DFT results

Within GGA-PBEsol, monoclinic ordered TiSi₀.₅Ge₀.₅ in C2/m is found to have an average DOS within approximately ±0.2 eV of the Fermi level of 0.591 states/eV per atom and an average Fermi velocity of 3.703 10⁵ m/s.
BaPb2Ti3O9 in Cmmm was studied in GGA-PBE, where its volume per atom equals 13 Å^3/atom.